Calculated properties

compound	symmetry	theory	remark	result
Ta2Co3Cu	R-3m	r²SCAN	-	ν_VRH 0.289; isotropic aggregate VP 5.638 km/s; polycrystalline transverse sound velocity 3.072 km/s; Debye temperature from elastic constants 438.7 K
Ti2Zn	P63/mmc	HSE06	-	ν_VRH 0.325; isotropic aggregate VP 5.766 km/s; polycrystalline transverse sound velocity 2.934 km/s; Debye temperature from elastic constants 388.0 K
calcium gallium oxide (Ca3GaO)	Pm-3m	PBEsol	-	ν_VRH 0.331
PbZrF6 (lead hexafluorozirconate)	Fm-3m	LDA	-	ν_VRH 0.365
Zr3GeO8	P-43m	PBEsol	-	ν_VRH 0.318; isotropic aggregate VP 7.685 km/s; polycrystalline transverse sound velocity 3.968 km/s; Debye temperature from elastic constants 600.1 K
Ca2NiSbO6	Fm-3m	PBEsol	-	ν_VRH 0.314; isotropic aggregate VP 7.139 km/s; polycrystalline transverse sound velocity 3.716 km/s; Debye temperature from elastic constants 550.6 K
NbPtGa intermetallic	F-43m	r²SCAN	-	ν_VRH 0.321; isotropic aggregate VP 5.085 km/s; polycrystalline transverse sound velocity 2.610 km/s; Debye temperature from elastic constants 330.6 K
MnW3B8	Fmmm	PBEsol	not the ground state	ν_VRH 0.285; isotropic aggregate VP 6.671 km/s; polycrystalline transverse sound velocity 3.656 km/s; Debye temperature from elastic constants 594.9 K